According to LAK on r²SCAN geometries, a Zn atom (bonded to 4 O; 2.70 Å from the defect) at interstitial H (charge -1; as H on metal; nearest metals Zn at 1.7 Å, Zn at 1.7 Å, Ga at 2.6 Å, Zn at 2.7 Å and Ga at 3.0 Å) in amorphous mixed oxide of indium, gallium and zinc in the atomic proportions 1:3:6 (remark: such values missed their lab check; a learned potential made the glass; usually not the lowest form at this charge) has a nuclear quadrupole coupling constant C_Q of ⁶⁷Zn of 33.8 MHz.

At the LAK on r²SCAN geometries level, a Zn atom (bonded to 4 O; 3.11 Å from the defect) at an O vacancy holding two H (charge +2; as one H on metal and a hydroxyl; the missing O was bonded to 2 In and 2 Zn; nearest metals Zn at 1.7 Å, Zn at 1.9 Å, In at 2.9 Å, In at 3.4 Å and Ga at 3.5 Å) in amorphous phase of InGaZnO4 (270 K/ps quench) (remark: such values missed their lab check; a learned potential made the glass; includes a lasting rearrangement of the glass) shows a nuclear quadrupole coupling constant C_Q of ⁶⁷Zn of 32.7 MHz.

According to r2SCAN, a Zn atom (bonded to 5 O; 3.62 Å from the defect) at interstitial H (charge -1; as a hydroxyl; nearest metals In at 2.4 Å, In at 2.6 Å, In at 2.6 Å, Ga at 2.7 Å and In at 3.0 Å) in amorphous mixed oxide of indium, gallium and zinc in the atomic proportions 5:1:3 (remark: such values missed their lab check; a learned potential made the glass; the structure isn't a minimum in HSE06; it may ionize in a larger cell; metals trap two of the electrons, and in HSE06 such forms are almost never as stable as charge +1) has a nuclear quadrupole coupling constant C_Q of ⁶⁷Zn of 19.9 MHz and a quadrupolar asymmetry of 0.26.

At the r²SCAN with semicore states level, a Zn atom (bonded to 5 O at 1.95 to 2.43 Å) in a-InZnO (In:Zn = 1:3) (pristine, quenched model 2) (remark: such values missed their lab check; a learned potential made the glass) shows a nuclear quadrupole coupling constant C_Q of ⁶⁷Zn of 28.6 MHz.

According to HSE06 on r²SCAN geometries, a Zn atom (bonded to 4 O; 3.17 Å from the defect) at an O vacancy (charge +2; the missing O was bonded to 4 Zn; nearest metals Zn at 2.0 Å, Zn at 2.4 Å, Zn at 2.4 Å, Zn at 2.5 Å and Zn at 3.2 Å) in amorphous In-Zn oxide (In:Zn = 1:5) (remark: such values missed their lab check; a learned potential made the glass; includes a lasting rearrangement of the glass; the sign means little, as η is near 1) has a nuclear quadrupole coupling constant C_Q of ⁶⁷Zn of -17.1 MHz.

At the LAK on r²SCAN geometries level, a Zn atom (bonded to 4 O; 3.40 Å from the defect) at interstitial H (charge -1; as H on metal; nearest metals Zn at 1.7 Å, In at 2.0 Å, Zn at 2.4 Å, Zn at 3.1 Å and Ga at 3.3 Å) in amorphous mixed oxide of indium, gallium and zinc in the atomic proportions 1:1:4 (remark: such values missed their lab check; a learned potential made the glass; usually not the lowest form at this charge) shows a nuclear quadrupole coupling constant C_Q of ⁶⁷Zn of 33.8 MHz.

At the LAK on r²SCAN geometries level, a Zn atom (bonded to 4 O; 3.71 Å from the defect) at interstitial H (charge -1; as a hydroxyl; nearest metals Zn at 2.3 Å, Ga at 2.5 Å, Ga at 2.5 Å, Zn at 2.6 Å and Zn at 2.8 Å) in amorphous mixed oxide of indium, gallium and zinc in the atomic proportions 2:1:2 (remark: such values missed their lab check; a learned potential made the glass; metals trap two of the electrons, and in HSE06 such forms are almost never as stable as charge +1) shows a nuclear quadrupole coupling constant C_Q of ⁶⁷Zn of 11.3 MHz.

At the LAK on r²SCAN geometries level, a Zn atom (bonded to 4 O at 1.93 to 2.18 Å) in a-GaZnO (Ga:Zn = 1:2) (pristine, quenched model 2) (remark: such values missed their lab check; a learned potential made the glass) shows a nuclear quadrupole coupling constant C_Q of ⁶⁷Zn of 25.3 MHz.

At the r2SCAN level, a Zn atom (bonded to 4 O; 2.69 Å from the defect) at interstitial H (charge +1; as a hydroxyl; nearest metals Ga at 2.5 Å, Zn at 2.6 Å, Zn at 2.6 Å, Zn at 2.7 Å and Zn at 2.7 Å) in amorphous In-Ga-Zn oxide (In:Ga:Zn = 1:3:2) (remark: such values missed their lab check; a learned potential made the glass) shows a nuclear quadrupole coupling constant C_Q of ⁶⁷Zn of -12.3 MHz and a quadrupolar asymmetry of 0.23.

According to LAK on r²SCAN geometries, a Zn atom (bonded to 5 O at 1.91 to 2.45 Å) in a-InZnO (In:Zn = 1:1) (pristine, quenched model 2) (remark: such values missed their lab check; a learned potential made the glass) has a nuclear quadrupole coupling constant C_Q of ⁶⁷Zn of 22.7 MHz.

According to LAK on r²SCAN geometries, a Zn atom (neighbours O at 1.95, 1.99, 2.03 and 2.46 Å; H at 1.70 Å; nearest metal Zn at 2.92 Å; 1.7 Å from the defect) at an O vacancy holding one H (charge +1; as H on metal; the missing O was bonded to 1 In, 1 Ga and 2 Zn; nearest metals In at 1.9 Å, Zn at 2.0 Å, Zn at 2.1 Å, Ga at 2.2 Å and Ga at 3.6 Å) in amorphous In-Ga-Zn oxide (In:Ga:Zn = 2:1:1) (remark: such values missed their lab check; a learned potential made the glass) has a nuclear quadrupole coupling constant C_Q of ⁶⁷Zn of -23.2 MHz and a quadrupolar asymmetry of 0.75.

At the r2SCAN level, a Zn atom (bonded to 4 O; 2.51 Å from the defect) at interstitial H (charge +1; as a hydroxyl; nearest metals Zn at 2.5 Å, Zn at 2.7 Å, Zn at 2.8 Å, In at 2.9 Å and Ga at 3.6 Å) in amorphous mixed oxide of indium, gallium and zinc in the atomic proportions 4:2:3 (remark: such values missed their lab check; a learned potential made the glass) shows a nuclear quadrupole coupling constant C_Q of ⁶⁷Zn of 25.7 MHz and a quadrupolar asymmetry of 0.50.